cubic InNSm$_3$ (Pm$\bar{3}$m) / r2SCAN meta-GGA / density of states within about 0.4 eV of the Fermi level: 1.993 states/eV per atom / spin polarisation near the Fermi level: 67.23 % / largest spin moment on one atom: 5.276 μB